Simulation summary

| Formula | Space group | System | Functional | Remark | Result |
|---|---|---|---|---|---|
| amorphous SiO2 with 4.1 OH per 100 Å² of surface | - | bis(ethylbenzene)molybdenum adsorbed on a full inhibitor layer of trimethoxy(propyl)silane (bound by Si(nPr)(OMe)3 + H* → SiC5H13O2* + CH4O; 2.8 per nm²), 1.45 nm² supercell | transition-state theory on optB88-vdW//r²SCAN+rVV10 | not checked against measurements; one patch of a glass that a learned potential made; the slab has a lower form; with estimated vibrations | Arrhenius activation energy for molecular desorption (250 °C) 0.85 eV; log10 k_des (k_des in s⁻¹) for desorption of the intact molecule at 150 °C 8.3; log10 k_des (k_des in s⁻¹) for desorption of the intact molecule at 250 °C 10.3; log10 k_des (k_des in s⁻¹) for desorption of the intact molecule at 350 °C 11.6 |
| free pair of neutral krypton and strontium atoms | - | lowest-energy electronic solution found, vs. two non-interacting atoms | scalar-relativistic PBE0 | not checked against measurements | pair interaction energy at an interatomic distance of 1.3 Å 69.35 eV; pair interaction energy at an interatomic distance of 1.4 Å 49.55 eV; pair interaction energy at an interatomic distance of 1.5 Å 35.50 eV; pair interaction energy at an interatomic distance of 1.6 Å 25.57 eV; pair interaction energy at an interatomic distance of 1.8 Å 13.32 eV; pair interaction energy at an interatomic distance of 2 Å 6.924 eV |
| AlH(CH3)Cl adsorbate on the Al/Rh-terminated RhAl(110) facet | - | - | optB88-vdW//rev-vdW-DF2 | the same calculation in rev-vdW-DF2 missed its lab check | E_ads (negative if bound) -2.57 eV; ΔEf [Al(s), CH4(g), HCl(g), H2(g) reference] -2.81 eV |
| monoclinic ordered Ga0.125Al0.875N | Cm, No. 8 | Al-site Na (Na_{Al}), ordered alloy, Wyckoff position 2a, neighbors: 4 N, mean distance 1.90 Å, optimal growth conditions for incorporation on this site, element-referenced chemical potentials Na: -0.15 eV, Al: -2.23 eV | r²SCAN with HSE06 band edges | a lower state may be missing; not converged with the cell's size; not checked against measurements | formation energy at the VBM for charge state -2 8.89 eV; ΔHf (EF = E_VBM + Eg/2) 3.67 eV |
| amorphous InGaZnO4 | - | O atom (bonded to 2 In, 1 Ga and 1 Zn at 1.93 to 2.27 Å) (the lower in coupling of 2 such), defect-free, quenched sample 6 | HSE06 on r²SCAN geometries | such values missed their lab check; a learned potential made the glass | ¹⁷O QCC (C_Q) -2.33 MHz |
| Σ13 (320)[001] symmetric tilt grain boundary in fluorite CoSi2 | - | - | GGA-PBEsol | not checked against measurements; may include another fault beside the boundary; a lower structure may exist; may depend on the cell's size | work of separation 3.16 J m⁻² |
| NiAl | Pm-3m | free-standing 0.74 nm thick (111) film, 9 atomic layers, both faces Al-terminated, with 7.1 O atoms/nm² adsorbed in an ordered layer on the top face, 300 K, current along [10-1] | r²SCAN | not checked against measurements | ballistic conductance per unit width 4.44 G₀/nm; Sharvin conductance per unit area 0.463 ×10¹⁵ S/m²; ballistic conductance per unit area relative to bulk 0.450; σ/σ_bulk (same constant τ) 0.360; G_bal/G_bal,clean along the same crystal direction 0.482 |
| gas-phase dissociation P(OEt)⁻ → P + OEt⁻ | - | - | ωB97M-V//ωB97X-D3(BJ) | not checked against measurements | dissociation energy D_0 2.45 eV |
| the aqueous cleavage of the Si-H bond of Si(SiH3)3-H (a cluster model of silicon) by HF2⁻ with NH4⁺ | - | 3 further explicit waters, etchant at 1 mol/L, its parts already together, associative path | r²SCAN-D4/SMD//B3LYP-D4 | this method missed its lab check | ΔG‡ at 25 °C (maximum rise in G from the reactants or any prior minimum) 82.9 kJ mol⁻¹; log10 of the reaction rate per bond in 1/s from the Eyring equation at 25 °C with the preassociated etchant complex at 1 M -1.7 |
| gas-phase reaction BiH3 → BiH + H2 | - | - | transition-state theory on ωB97M(2)//PBE0-D3(BJ) | not checked against measurements; the products need a change of spin | log10 of the high-pressure-limit rate constant in s⁻¹ at 200 °C 1.7; log10 of the high-pressure-limit rate constant in s⁻¹ at 300 °C 3.8; log10 of the high-pressure-limit rate constant in s⁻¹ at 400 °C 5.3 |
| H-capped silicon (100)-(2×1) surface, one H on each atom of the dimers | - | bis(ethylcyclopentadienyl)ruthenium adsorbed on a full inhibitor layer of butylphosphonic acid (bound by BuPO3H2 + H* → PC4H10O3* + H2; 5.1 per nm²), 1.18 nm² supercell | rev-vdW-DF2//r²SCAN+rVV10 | not checked against measurements | adsorption energy of the intact molecule, negative when bound -0.55 eV |
| CO2 on the bare (010) surface of orthorhombic NiSi (Pnma, b the shortest lattice parameter) | - | molecularly adsorbed at 0.89 per nm² | r²SCAN+rVV10 | the thin slab distorts; the surface is metastable, as it has a lower form | shortest C_ads–Si_surf bond distance 1.97 angstrom; shortest O_ads–Si_surf bond distance 1.68 angstrom; maximum adsorption-induced C–O bond length change 0.228 angstrom |
| amorphous In-Ga-Zn oxide (In:Ga:Zn = 4:2:3) | - | In atom (bonded to 5 O; 3.70 Å from the defect) at interstitial H (charge -1; as a hydroxyl; nearest metals Ga at 2.3 Å, Zn at 2.5 Å, Zn at 2.5 Å, Zn at 2.5 Å and Ga at 2.6 Å) | LAK on r²SCAN geometries | such values missed their lab check, which had only other elements; a learned potential made the glass; it may ionize in a larger cell; metals trap two of the electrons, and in HSE06 such forms are almost never as stable as charge +1 | ¹¹⁵In quadrupolar coupling constant C_Q -231 MHz |
| a Si dangling bond (backed by two N and one O) near the interface of Si4O5N2 on Si(001) | - | 1.9 Å into the amorphous Si4O5N2 from interface 1 | HSE | one site in one model; one charge is only metastable; this method missed its lab check | E(0/-1) − EV, with EV of Si 1.59 eV |
| hydroxylated β-Ga2O3(010), with 5.8 terminal OH and 5.8 bridging OH per nm² | - | band of the bend of OH bonded to two Ga (the 2nd highest in wavenumber of 6 such; 4 modes per cell), 1.4 nm² cell | r²SCAN+rVV10 | such values missed their lab check in r2SCAN+rVV10; noisy force constants | harmonic frequency ω of the band's lowest-frequency mode 1160 1/cm; harmonic frequency ω of the band's highest-frequency mode 1187 1/cm; harmonic vibrational frequency for an electric field normal to the surface 1182 1/cm; ω_harm (E ∥ surface) 1165 1/cm |
| splitting of Ir(CH2CHCH2)(CO)* into Ir(CH2CHCH2)* + CO* on the mixed aluminum/iridium-terminated IrAl(110) surface | - | - | RPBE//rev-vdW-DF2 | - | activation energy (Ea) relative to the adsorbed reactant state 0.59 eV |